First-principles data

Y2Au3Si2 [C2/m] by r2SCAN → elastic constant C46 8.0 GPa
Pd5Pt2Ga3 [C2/m] by r2SCAN → elastic constant C11 252 GPa, elastic constant C12 161 GPa, elastic constant C13 132 GPa, elastic constant C22 254 GPa, elastic constant C23 145 GPa, elastic constant C33 258 GPa
TaVB2 [Amm2, No. 38] by r2SCAN → elastic constant C44 228 GPa, elastic constant C55 219 GPa, elastic constant C66 278 GPa
Ba2Ni2Sb2N [C2/m, No. 12] by r2SCAN → elastic constant C44 27.5 GPa, elastic constant C55 23.6 GPa, elastic constant C66 28.5 GPa, elastic constant C15 -4.0 GPa, elastic constant C25 9.4 GPa, elastic constant C35 3.9 GPa
CuRhSiS4 [Imma] by r2SCAN → elastic constant C44 79.8 GPa, elastic constant C55 80.2 GPa, elastic constant C66 50.2 GPa
ZrRh6Ge4 [P-6m2, No. 187] by r2SCAN → elastic constant C11 308 GPa, elastic constant C12 148 GPa, elastic constant C13 176 GPa, elastic constant C33 280 GPa, elastic constant C44 90.3 GPa
Ca6Ag5Sb [Immm, No. 71] by r2SCAN → elastic constant C44 21.2 GPa, elastic constant C55 19.4 GPa, elastic constant C66 25.4 GPa
MnV2O5 [Cmcm] by r2SCAN+U → elastic constant C11 271 GPa, elastic constant C12 144 GPa, elastic constant C13 109 GPa, elastic constant C22 279 GPa, elastic constant C23 93.7 GPa, elastic constant C33 258 GPa
Ho3CrB7 [Cmcm] by r2SCAN → elastic constant C11 354 GPa, elastic constant C12 81.1 GPa, elastic constant C13 65.6 GPa, elastic constant C22 336 GPa, elastic constant C23 82.5 GPa, elastic constant C33 400 GPa
Rb2NpS4 [I4/mmm, No. 139] by r2SCAN+rVV10 → elastic constant C11 95.8 GPa, elastic constant C12 9.9 GPa, elastic constant C13 12.6 GPa, elastic constant C33 51.0 GPa, elastic constant C44 4.2 GPa, elastic constant C66 15.7 GPa
PdPt2Au [R-3m] by r2SCAN → elastic constant C11 330 GPa, elastic constant C12 172 GPa, elastic constant C13 167 GPa, elastic constant C33 290 GPa, elastic constant C44 32.9 GPa, elastic constant C14 10.6 GPa
C12H28O4P2PtS4 [P-1, No. 2] by r2SCAN+rVV10 → elastic constant C45 0.0 GPa, elastic constant C46 0.9 GPa, elastic constant C56 -0.3 GPa